Simulation summary

Crystal & Symmetry & Functional & Result \\
\hline
Ir2MgAl & P4/mmm & HSE03 & volume 13.9 Å^3/atom \\
LiKSO4 & I-4 & RPA@r²SCAN & heat of formation -2.03 eV atom⁻¹ \\